Simulation summary

dangling bond on an N atom bonded to two Si, near Si3N4/polar-Al0.25Ga0.75N interfaces, 2.7 Å into the amorphous Si3N4 from interface 1, the metal face, (0001), of Al0.25Ga0.75N against Si3N4, total charge +1, reaction: among the atoms of N-H + H on an anion, a step that breaks Al-H, N-H and N-H and forms H-H and N-H; r2SCAN (remark: one path at one site in one model; not checked against measurements); energy of the initial state relative to the neutral dangling bond alone, H2 in the gas and a hole at the valence edge of Al0.25Ga0.75N: -3.50 eV; energy of the final state relative to the neutral dangling bond alone, H2 in the gas and a hole at the valence edge of Al0.25Ga0.75N: -3.42 eV